Calculated properties

a (111) superlattice of perovskite SrTiO3 and BaZrO3, 3 and 1 cation planes in turn, stress-free; HSE06 on r²SCAN+rVV10 geometries (remark: not checked against measurements); formation energy relative to 0.75 perovskite SrTiO3 + 0.25 perovskite BaZrO3: 122.6 meV per formula unit